Simulation summary

a (311)-oriented gamma′-trinickel aluminide surface (4.2 Å thick film) was studied in MEAM (force field), where its γ_surf equals 2.1 J m-2. Within r2SCAN+rVV10, a (110)-oriented Zn4FeZr5 surface in P4/mmm (9.2 Å thick film) is found to have a γ_surf of 2.0 J m-2. Within r²SCAN, a (10-10)-oriented AlCu3Ti2 surface in P6_3/mmc (4.3 Å thick film) is found to have a γ_surf of 2.0 J m-2. a (001)-oriented SnNaF2Cl surface in P2_1/m (7.7 Å thick film) was studied in HISS (remark: doubtful: it includes the strain energy of another functional's geometry), where its γ_surf equals 0.1 J m-2. Within HSE, a (100)-oriented AlCo3Si5 surface in C2/c (11.4 Å thick film) (remark: doubtful: it includes the strain energy of another functional's geometry) is found to have a γ_surf of 1.9 J m-2. Within HSE, a (110)-oriented GaInAgLa surface in F-43m (7.5 Å thick film) (remark: doubtful: it includes the strain energy of another functional's geometry) is found to have a γ_surf of 0.8 J m-2. Within LDA, a (100)-oriented V2BiYO8 surface in I-4m2 (7.2 Å thick film) (remark: doubtful: it includes the strain energy of another functional's geometry) is found to have a γ_surf of 0.6 J m-2. a (001)-oriented Cu3NiPt2 surface in I4_1/amd (16.5 Å thick film) was studied in optPBE-vdW (remark: doubtful: it includes the strain energy of another functional's geometry), where its γ_surf equals 1.7 J m-2. Within mBEEF, a (100)-oriented SnAg2BaS2Se2 surface in C2 (8.2 Å thick film) (remark: doubtful: it includes the strain energy of another functional's geometry) is found to have a γ_surf of 0.2 J m-2. a (11-20)-oriented NiIr2Ru3 surface in P3m1 (4.0 Å thick film) was studied in HSE (remark: doubtful: it includes the strain energy of another functional's geometry), where its γ_surf equals 3.2 J m-2. Within GGA-PBEsol, a (100)-oriented InPt4 surface in I4/m (12.5 Å thick film) is found to have a γ_surf of 1.8 J m-2. Within SevenNet-0 (machine-learned potential), a (11-20)-oriented Ga2Ir2LaSr surface in P-3m1 (8.6 Å thick film) is found to have a γ_surf of 0.8 J m-2.